First-principles data

Task: estimate the r2SCAN result for Zn3MoN4 (Pmn21).
Answer: net spin moment 0.00 Bohr magnetons per atom

Q: What does r2SCAN give for SrIn14TcO24 (P-1)?
A: The bulk elastic modulus is 163 GPa.

Task: estimate the HSE06 result for Cu2CdGeTe2S2 (C2).
Answer: theoretical E_g^dir 1.08 eV

Q: What does r2SCAN give for CdAl2O4 (R-3m)?
A: The net spin moment is 0.00 Bohr magnetons per atom.

Task: estimate the r2SCAN result for Ga2GeS (I-42d).
Answer: ionisation energy of a hydrogen-like donor 5.1 meV, a_B* of a hydrogen-like donor 92.0 angstrom and ε_static (point-charge screening) 15.3

Task: estimate the a learned potential (on structures that it relaxed and DFT didn't) result for scheelite-type YVO4 (I41/a) (ion: O, by: vacancy, directions: 3).
Answer: MLIP migration energy for three-dimensional vacancy-mediated O diffusion 1.15 eV

Task: estimate the r2SCAN result for Ti6VZn3Ga6Al12 (R-3).
Answer: density 5.01 g/cm³, energy relative to the most stable decomposition products 46 meV per atom, atomisation energy per atom 3.85 eV/atom and N(E_F) 0.45 per eV per atom

Q: What does r2SCAN give for ZnAlPS (Pca2_1)?
A: The heat of formation is -0.86 eV/atom.

Q: What does r2SCAN give for the (100) surface of Cs2MgGe (Cmcm)?
A: The E_surf is 0.20 J/m².

Task: estimate the r²SCAN+rVV10 result for LiYF4 (I4_1/a).
Answer: shear modulus 33 GPa and Young's modulus of elasticity 89 GPa
In experiments on it, the shear modulus is 32 GPa and the Young's modulus is 75 GPa (tetragonal, single crystal, 300 K).

Task: estimate the r2SCAN result for Cu2ZnSiSe4 (Pmn21).
Answer: density 5.27 g/cm³, energy relative to the most stable decomposition products 4 meV per atom and atomisation energy per atom 3.49 eV/atom
In experiments on Cu2ZnSiSe4 (Pmn21), the density is 5.22 g/cm³ (orthorhombic wurtz-stannite, observed).

Task: estimate the HSE06 result for Be3Ga4Si3B2N12 (Pc).
Answer: theoretical VBM–CBM gap 5.87 eV

Q: What does r2SCAN give for LaSc4As5 (I4/m)?
A: The density is 5.12 g/cm³, the atomisation energy per atom is 5.00 eV/atom and the N(E_F) is 0.098 per eV per atom.

Q: What does HSE06 give for Sn2GeO6 (P42/mnm)?
A: The theoretical E_g^dir is 2.91 eV and the theoretical band gap including spin-orbit coupling is 2.91 eV.

Q: What does r2SCAN give for TiW2Cr2Co5Ge5 (Imm2)?
A: The site magnetic moment (max.) is 2.52 μ_B, the saturation magnetisation μ_0M_s is 0.00 T, the absolute spin polarisation at the Fermi level is 0.00 % and the energetic preference for ferromagnetism over the lowest-lying alternative ordering is -7 meV per magnetic atom.

Q: What does r2SCAN give for SrLa2Pd3S4 (I-42d)?
A: The net spin moment is 0.00 Bohr magnetons per atom.

Task: estimate the r2SCAN result for MnPd12Au8In3 (P3m1).
Answer: V/N 16.4 Å³/atom

Q: What does r²SCAN+rVV10 give for AgVP2S6 (P2/c)?
A: The bulk elastic modulus is 32 GPa.

Q: What does r2SCAN give for Fe3GaSe2 (P6_3/mmc) (remark: the magnetic order is undecided)?
A: The net spin moment is 1.40 Bohr magnetons per atom.

Q: What does HSE06, as a correction to r²SCAN+rVV10 give for the CdPtW3Se12 (0001) surface (P312) (remark: the crystal distorts in a learned potential)?
A: The HSE06 E_vac − E_VBM at the most stable surface is 5.74 eV and the electron affinity (EA) from the HSE06 hybrid functional is 4.67 eV.

Q: What does r2SCAN give for CaNd2Os3Si9 (Cmmm)?
A: The density is 6.76 g/cm³, the energy relative to the most stable decomposition products is 150 meV per atom and the N(E_F) is 0.47 per eV per atom.

Task: estimate the r2SCAN result for the MgV2O6 (111) surface (C2/m).
Answer: E_surf 0.58 J/m²

Q: What does PBEsol give for Hf4TaGe3 (I4/mcm)?
A: The shear modulus is 65 GPa and the Young's modulus of elasticity is 171 GPa.

Task: estimate the r2SCAN result for the Mg2Ta2Mo3N8 (113) surface (Cmcm) (remark: may be polar).
Answer: E_surf 2.68 J/m²